DFT results

r2SCAN+rVV10 gives tricarbonyl(trimethylenemethane)ruthenium adsorbed on a full inhibitor layer of (dimethylamino)trimethylsilane (bound by SiMe3(NMe2) + H* → SiC3H9* + C2H7N; 2.0 per nm²), less one molecule per cell, on β-Si3N4(0001) with 6.0 OH and 6.0 NH per nm² (1.50 nm² cell) (remark: the slab has a lower form) a closest C···H contact, C of the molecule to H of the surface of 2.35 Å, a height of the precursor Ru atom above the topmost heavy atom of the undisturbed layer of 1.2 Å and a Q_Bader(adsorbate) of 0.01 e.
HSE06 hybrid DFT gives a defect pair of substitutional In and substitutional Zn in Si (charge 0, spin 1/2, about Cs symmetry, nucleus: Si with 4 Si at 2.35 to 2.36 Å, 3.78 Å from the atom with the most spin, mean of 2 alike) (remark: the cell is far too small for this state; the isotropic part lacks core polarization) an isotropic ²⁹Si hyperfine parameter A_iso of -2.90 MHz and a ²⁹Si anisotropic HFCC A_aniso (A∥ = A_iso + 2A_aniso) of -2.14 MHz.
ωB97M(2)//PBE0-D3(BJ) gives gaseous Ru(acac)2 (acac: acetylacetonato) an energy of the singlet state above the triplet state of 48.7 kJ mol⁻¹.
transition-state theory on r2SCAN+rVV10 (no better than guessing on published processes) predicts that the initial uptake of bis(ethylcyclopentadienyl)ruthenium with no inhibitor on bare Co(0001) vs. methylated a-SiO2 as a SiOCH model (2.8 nm⁻² Si-CH3, 1.4 nm⁻² OH) (precursor pressure at the surface 10 Pa) (remark: this method missed its lab check on sticking probabilities; first steps on ideal surfaces, not a film's selectivity; one patch of a glass that a learned potential made; the limits are for a further step that takes 1 s or no time; the slab may have a lower form; this approach missed its lab check on selectivity; uptake on Co(0001) may be too high; uptake on SiOCH may be too high) has a lower limit of the common logarithm of the Co(0001)-to-SiOCH uptake-rate ratio at 150 °C of 18.8 and an upper limit of the log10 uptake-rate ratio Co(0001)/SiOCH at 150 °C of 22.8.
ωB97M-V//ωB97X-D3(BJ) predicts that the product complex for the gas-phase ligand-exchange reaction GeCl4 + AlH(CH3)2 → GeHCl3 + Al(CH3)2Cl (2S+1 = 1) (remark: not checked against measurements) has an enthalpy relative to the separated reactants at 298 K of -148.1 kJ mol⁻¹.
r2SCAN with a full core hole predicts that an O atom (neighbours Ga at 1.88 Å (which has 4 O), Zn at 2.01 Å (4 O), Zn at 2.02 Å (4 O), Ga at 2.10 Å (5 O)) in a-In–Ga–Zn–O with cation ratio In:Ga:Zn = 1:3:6 (non-defective cell, melt-quench realization 2, spectrum broadened by 1 eV, photon energies calibrated using the experimental ZnO peak) (remark: such values missed their lab check; a learned potential made the glass) has an E_onset (O K-edge, σ = 0.25 Mb) of 532.46 eV, a centroid energy of the O K-edge absorption spectrum between 528 and 548 eV of 538.61 eV, a 1st peak energy in O K-XANES (of 2 peaks) of 533.8 eV and an E_peak (O K-edge XAS, 2nd of 2 peaks) of 538.8 eV.
PBEsol + Boltzmann transport with a constant relaxation time predicts that CsCl-type RhAl (r²SCAN geometry) (remark: the same calculation in r2SCAN missed its lab check on Hall coefficients for a constant mean free path; the mean Hall coefficient's sign depends on the scattering that is assumed) has an ordinary RH at 295 K (low-field limit, negative if electron-like) of 1.07 ×10⁻¹⁰ m³/C.
CCSD(T)//ωB97X-D3(BJ) predicts that the vapor-phase elimination of atomic F from C2F2 to give C2F (parent molecule: difluoroacetylene) (remark: not checked against measurements) has a ΔE_diss(0 K) of 5.35 eV.